Relaxed structures from a DFT study of the gas-phase oxidative addition Rh(hfac)(CO) + SiH2Cl2 → RhH(SiHCl2)(hfac)(CO); hfac: hexafluoroacetylacetonate

They can include metastable forms and fragments. Learned potentials proposed many of the starting structures.

A free molecule (6 C, 2 Cl, 6 F, 3 H, 3 O, 1 Rh and 1 Si atoms, singlet), relaxed in ωB97X-D3(BJ):
22
pbc="F F F"
Rh 0.655 1.248 -1.145
C 1.971 1.376 -2.46
O 2.764 1.455 -3.267
Cl 2.474 0.359 1.507
Si 2.007 2.055 0.448
H 1.378 2.99 1.392
Cl 3.751 2.894 -0.21
H 0.7 2.797 -1.066
O -0.76 1.213 0.318
C -1.267 0.171 0.825
C -1.129 -1.157 0.423
H -1.653 -1.928 0.983
C -0.372 -1.533 -0.699
O 0.319 -0.805 -1.451
C -0.354 -3.023 -1.119
F -1.078 -3.798 -0.298
F 0.904 -3.482 -1.121
F -0.854 -3.15 -2.357
C -2.16 0.495 2.044
F -2.679 -0.606 2.608
F -3.176 1.287 1.669
F -1.444 1.141 2.975

The reactants' complex (6 C, 2 Cl, 6 F, 3 H, 3 O, 1 Rh and 1 Si atoms, singlet), relaxed in ωB97X-D3(BJ):
22
pbc="F F F"
Rh 0.085 1.317 1.335
C 0.518 2.974 2.025
O 0.782 4 2.447
O -0.447 -0.513 0.602
C -0.049 -0.986 -0.502
C 0.812 -0.404 -1.426
H 1.056 -0.953 -2.331
C 1.382 0.871 -1.239
O 1.236 1.668 -0.283
C 2.334 1.425 -2.326
F 2.468 0.585 -3.365
F 1.869 2.591 -2.795
F 3.551 1.635 -1.805
C -0.615 -2.393 -0.782
F -1.956 -2.381 -0.671
F -0.138 -3.266 0.121
F -0.306 -2.847 -2.003
Cl -3.989 -0.945 3.801
Si -2.497 -0.782 2.42
H -3.071 -0.314 1.156
H -1.738 -2.035 2.421
Cl -1.288 0.754 3.197

The reactants' complex (6 C, 2 Cl, 6 F, 3 H, 3 O, 1 Rh and 1 Si atoms, singlet), relaxed in ωB97X-D3(BJ):
22
pbc="F F F"
Rh 1.17 1.015 -1.023
C 3.043 1.075 -1.129
O 4.172 1.127 -1.18
O -0.848 1.021 -0.869
C -1.53 0.084 -0.37
C -1.1 -1.178 0.05
H -1.829 -1.87 0.464
C 0.229 -1.596 -0.08
O 1.217 -0.949 -0.518
C 0.61 -3.031 0.35
F 1.47 -2.982 1.376
F 1.201 -3.672 -0.668
F -0.456 -3.749 0.732
C -3.026 0.45 -0.242
F -3.528 0.755 -1.445
F -3.162 1.516 0.559
F -3.754 -0.553 0.272
Cl 1.245 0.843 2.321
Si 1.248 2.319 0.863
H 2.512 3.055 1.035
H 0.018 3.086 1.098
Cl 1.097 3.234 -1.596
